First-principles data

H-terminated Si(100)-(2×1), one H per surface dimer atom, reaction Si-H* + BuSH → Si-SBu* + H2 (BuSH = butanethiol), 1.18 nm² supercell, gas pressure 10 Pa / transition-state theory on rev-vdW-DF2//r2SCAN+rVV10 (remark: this method missed its lab check on sticking probabilities; with estimated vibrations) / log10 k_fwd (k_fwd in s⁻¹, adsorbed reactant) at 250 °C: -2.2